DFT results

Compound; Symmetry; Case; Method; Remark; Result
Ti2N; P42/mnm, tetragonal; interstitial B (B_i), most stable site, B taken from α-rhombohedral B; PBEsol on rescaled r2SCAN geometries; not checked against measurements; heat of solution without zero-point correction 0.55 eV
amorphous In-Ga-Zn oxide (In:Ga:Zn = 2:1:2); -; In atom (bonded to 6 O at 2.14 to 2.20 Å), defect-free, quenched sample 5; LAK on r2SCAN geometries; "such values missed their lab check, which had only other elements; a learned potential made the glass"; ¹¹⁵In NMR quadrupolar coupling parameter C_Q 28 MHz
reaction TiF4* → TiF3* + F* on Al-terminated γ-TiAl(110) precovered with 6.6 C2H5 per nm²; -; 1.37 nm² cell; rev-vdW-DF2; "the surface itself rearranges; the layer rearranges into a higher form than its reference, and a lower one may exist; may include a further rebuilding of the surface"; "breaking Ti-F bond distance at the TS 2.80 Å; rigid-slab imaginary frequency at the first-order saddle point, given as a positive number 55 cm-1; net atomic Bader charges summed over the adsorbate in the transition state -1.56 e; ZPE correction to Ea,fwd -0.01 eV"
bixbyite In2O3; -; Mo substituting for In adjacent to a native O interstitial (Mo_In–O_i), charge +1, on the In site with 6 O at 2.13 to 2.23 Å; r2SCAN; such values missed their lab check; "O 1s initial-state CLS (binding-energy scale, perfect-crystal reference) of one atom at a distance of 0.9 Å from the defect centre 0.89 eV; O 1s initial-state CLS (binding-energy scale, perfect-crystal reference) of one atom at a distance of 1.9 Å from the defect centre 0.72 eV; O 1s initial-state CLS (binding-energy scale, perfect-crystal reference) of one atom at a distance of 2.0 Å from the defect centre 0.55 eV; O 1s initial-state CLS (binding-energy scale, perfect-crystal reference) of one atom at a distance of 2.1 Å from the defect centre 1.11 eV; O 1s initial-state CLS (binding-energy scale, perfect-crystal reference) of one atom at a distance of 2.4 Å from the defect centre 0.72 eV; O 1s initial-state CLS (binding-energy scale, perfect-crystal reference) of one atom at a distance of 2.8 Å from the defect centre 0.74 eV"
hydroxylated h-La2O3(0001) (10.0 OH nm⁻²); -; band of the antisymmetric C-H stretch of CH3 bonded to Si (6 modes per cell) at the reacting site after the step O-H* + SiMe3(NMe2) → O-SiMe3* + HNMe2, 1.2 nm² cell; rev-vdW-DF2; "not checked against measurements; one of several forms of this termination; the product may have lower forms"; out-of-plane IR intensity per cell 32 km/mol
Ge(111):H (one H per top Ge atom) after 2.4 nm⁻² of the H is displaced by Br; -; 1.25 nm² cell; HSE06//r2SCAN+rVV10; r2SCAN+rVV10 missed its lab check on level shifts; "valence-band maximum (VBM) of the upper half-slab on the absolute vacuum scale -5.48 eV; lowest unoccupied eigenvalue of the upper half of the slab, aligned to the vacuum level -4.32 eV"
amorphous indium zinc oxide with an atomic In:Zn ratio of 5:1; -; "In atom (bonded to 6 O; 3.44 Å from the defect) at an O vacancy holding one H (charge +1; as H on metal; the missing O was bonded to 3 In and 1 Zn; nearest metals In at 2.1 Å, In at 2.2 Å, In at 2.6 Å, Zn at 3.3 Å and In at 3.4 Å)"; LAK on r2SCAN geometries; "such values missed their lab check, which had only other elements; a learned potential made the glass"; ¹¹⁵In NMR quadrupolar coupling parameter C_Q 268 MHz
amorphous SiO2 (4.1 F nm⁻²); -; "etch step (*O)2SiF2 + CF3(g) → (*O)SiF2(CF3) + *O• (CF3• breaking the Si-O back bond, from the Si side; once the site has reacted with 1 HF), at a site where one Si atom starts bonded to F at 1.56, F at 1.57, O at 1.60, O at 1.60 Å, 1.45 nm² cell"; r2SCAN+rVV10; "not checked against measurements; one patch of a glass that a learned potential made; one site of one small amorphous model; the surface is metastable, as it has a lower form"; "reactant adsorption energy before reaction (negative means binding) -0.27 eV; reaction energy relative to the separated reactants 2.23 eV"
diffusion of the pair of substitutional Si and a vacancy on Ti sites along the Σ5 (001) twist grain boundary in rock-salt TiN; -; -; RPBE; not checked against measurements; "migration energy barrier in the [310] direction 2.14 eV; migration energy barrier in the [-130] direction 2.14 eV; lowest activation energy for migration along the boundary minus that in the bulk -1.18 eV; migration barrier in the easiest direction minus the bulk's, plus the segregation energy -3.18 eV"
amorphous mixed oxide of indium, gallium and zinc in the atomic proportions 3:2:1; -; O atom (neighbours Ga at 1.82 Å (which has 4 O), In at 2.15 Å (6 O), In at 2.35 Å (6 O), In at 2.52 Å (7 O)), defect-free, quenched sample 4, 1 eV broadening, energy scale calibrated to ZnO's measured peak; r2SCAN with a full core hole; "such values missed their lab check; a learned potential made the glass"; "O K-edge onset energy (σ = 0.25 Mb) 531.93 eV; centroid energy of the O K-edge absorption spectrum between 528 and 548 eV 538.32 eV; position of the 1st of 3 absorption peaks at the O K edge 534.3 eV; energy position of oxygen K-edge XANES peak 2 of 3 538.5 eV; hν at O K-edge XAS peak 3 of 3 542.2 eV"
Al; Fm-3m, cubic; Cd solute; r2SCAN; this method missed its lab check on differences between solutes; equilibrium vacancy-mechanism diffusion activation energy Q, measured from its lowest-energy site 1.34 eV
amorphous In-Ga-Zn oxide (In:Ga:Zn = 1:3:6); -; O atom (bonded to 2 In and 2 Zn at 1.97 to 2.35 Å), defect-free, quenched sample 5; LAK on r2SCAN geometries; "such values missed their lab check; a learned potential made the glass"; ¹⁷O NMR quadrupolar coupling parameter C_Q 3.44 MHz
hydrogen interstitial (H_i) in the vicinity of the Si(001)–SiO2 interface (structural model 2); -; 3.9 Å into the amorphous SiO2 from interface 1, bonded to 1 H at charge +1, bonded to 1 H at charge -1; HSE06; "one site in one model; its rebonding leaves an atom further out short of a bond; the defect moves or rebonds away from this site"; "net spin moment of the cell at charge 0 1 μB; shortest bond length of the H atom, to H, charge state 0 0.745 Å; IAO partial charge on H (charge state 0) 0.01 e; maximum Hirshfeld spin moment on a single atom (Si), charge state 0 0.52 μB"
AlSb; -; Ti substituting for Al (Ti_Al), charge -1, 2 unpaired electrons, no free-carrier scattering, 1e20 defects/cm³; PBEsol (partly with r2SCAN force constants) + T-matrix and Boltzmann transport; "the same calculation in r2SCAN missed its lab check on dopants that give free carriers; leaves out scattering by the defect's spin or reorientation"; "average phonon-defect scattering rate at 0.5 THz due to the mass difference only 0.0025 ns⁻¹; average phonon-defect scattering rate at 1 THz due to the mass difference only 0.061 ns⁻¹; average phonon-defect scattering rate at 1.5 THz due to the mass difference only 1.1 ns⁻¹; average phonon-defect scattering rate at 2 THz due to the mass difference only 2.6 ns⁻¹; average phonon-defect scattering rate at 3 THz due to the mass difference only 0.74 ns⁻¹"
the aqueous cleavage of the Si-Si bond of SiHF-Si on an edge of a ten-atom cage cut from silicon and capped with H, as on a (100) face (a cluster model of silicon) by F⁻ with NH4⁺; -; 3 further explicit waters, etchant at 1 mol/L, its parts already together, associative path; ωB97M-V/SMD//B3LYP-D4; "this method missed its lab check; the change with temperature is unreliable; B3LYP-D4 and ωB97M-V disagree, so the saddle may be misplaced"; "ΔG‡(80 °C, largest rise from reactants or any earlier minimum) 64.5 kJ mol⁻¹; per-bond log10 TST rate (rate in s⁻¹) for 1 M preassociated etchant at T = 80 °C 3.3"
V_O defect in the interface region of a-Hf0.5Zr0.5O2 on a-SiO2; -; 0.3 Å into the amorphous Hf0.5Zr0.5O2 from interface 1, total charge 0, reaction: the O vacancy + H2 → 2 H on its cations; HSE06; "one path at one site in one model; the H2 is bound to the site; not checked against measurements"; Ea,rev 1.29 eV
W(110) + 0.5 ML O (3-fold hollow, 2×1); -; recoil ejection of W from the surface, kick along the outward normal to the W atom, which has 10 W-W and 2 W-O bonds to the surface and lies 1.14 Å below the highest atom, 1.13 nm² cell at 0 K; PBEsol on r2SCAN geometries; "the same calculation in r2SCAN missed its lab check on differences between elements' cohesive energies; the free atom's calculated spin isn't the real one's"; E_removal (neutral W to infinite separation, unrelaxed) 12.62 eV
Ge–Ge bond cleavage in Ge(GeH3)2(OH)-GeH3 (Ge cluster model) by H2O, assisted by NH3, in aqueous solution; -; 3 further explicit waters, etchant at 1 mol/L, associative path; LC-ωPBE-D3(BJ)/SMD//B3LYP-D4; this method missed its lab check; "Gibbs free energy of the reactant complex relative to the separated reactants at 25 °C 14.6 kJ mol⁻¹; free-energy difference at 25 °C (first intermediate, an adduct, minus separated reactants) 64.0 kJ mol⁻¹; free energy of the second transition state (Ge–Ge bond breaking) with respect to the isolated reactants at 25 °C 113.7 kJ mol⁻¹; ΔG(separated reactants → Int2) at 25 °C, with the bond cleaved and a new substituent on the central atom 106.2 kJ mol⁻¹; Gibbs energy ΔG of transition state 3 (hydrogen transfer step) with respect to infinitely separated reactants at 25 °C 119.8 kJ mol⁻¹; free energy of the product complex with respect to the isolated reactants at 25 °C 17.3 kJ mol⁻¹"
Cr at the coincidence interface between Cu(111) and bcc Ta(110); -; substituting on the most open Cu site, one solute atom per 0.78 nm², matched at 14:10 surface cells, rotated by 10.2°, Ta strained by 3.1% and -2.7%; r2SCAN; "not checked against measurements; an idealized interface, with no sites tried inside the Ta"; segregation energy relative to a substitutional site in bulk Cu (negative = favorable segregation) -0.23 eV
hydroxylated wurtzite ZnO(0001), with 5.6 bridging OH per nm²; -; Al atom (bonded to 3 Cl, and to 2 O of the surface) of intact adsorbed AlCl3, coverage 0.92 per nm²; r2SCAN ΔSCF on r2SCAN+rVV10 geometries; "its lab check passed, but had no case like this; the slab has an unscreened polarization field; partly dissociated, with a bond stretched by over 18%; the slab's own field lowers the top's lines by roughly 0.2 eV against the substrate's; its calibration, in a metal, may not carry over; at best metastable, as a reacted form is lower; a bond of the surface opens"; Al 2p3/2 BE (vs. E_vac of the adsorbate-free surface, one-point calibration to experiment) 77.89 eV
monoclinic ZrO2; P21/c, monoclinic; Al substituting for Zr adjacent to La substituting for Zr (Al_Zr–La_Zr), charge -1, spin 1/2, about C1 symmetry, nucleus: Zr with 7 O at 2.08 to 2.22 Å, 3.1 Å from the atom with the most spin; PBEsol on HSE06 geometries; "this charge is never the stable one; the isotropic part is numerically unsure by about 3 MHz; the isotropic part lacks core polarization"; isotropic hyperfine parameter a for zirconium-91 5.22 MHz
amorphous gallium zinc oxide with an atomic Ga:Zn ratio of 1:5; -; "Ga atom (neighbours O at 1.83, 1.84 and 1.86 Å; H at 1.60 Å; nearest metal Zn at 2.89 Å; 1.6 Å from the defect) at an O vacancy holding one H (charge +1; as H on metal; the missing O was bonded to 1 Ga and 3 Zn; nearest metals Ga at 1.8 Å, Zn at 2.0 Å, Zn at 2.5 Å, Zn at 2.7 Å and Ga at 3.2 Å)"; HSE06 ΔSCF on r2SCAN geometries; "not checked against measurements; a learned potential made the glass; without the cell's charged background, about 0.2 eV higher per unit of positive charge"; ΔEB(Ga 2p) with respect to the pristine-film Ga average 0.45 eV
fluorinated (001) surface of monoclinic HfO2 with a bridging F coverage of 7.6 nm⁻²; -; "surface O atom (bonded to 2 Hf, and to Al of the adsorbate; 0.2 Å below the adsorbate-free surface's top heavy atom) beside intact adsorbed AlCl3, coverage 0.95 per nm²"; r2SCAN on r2SCAN+rVV10 geometries; "one of several forms of this termination; the surface is metastable, as it has a lower form"; "ground-state q_Bader(O) -1.41 e; final-state partial charge on O from Bader analysis, including the charge of the core hole -0.84 e"
adsorbed Mo monomer at a type-B step (triangular microfacet) on Os(0001); -; -; PBEsol; the same calculation in r2SCAN+rVV10 missed its lab check on metal adatoms; ΔE_ads at the bottom of the step, from the free atom (negative for exothermic adsorption) -6.768 eV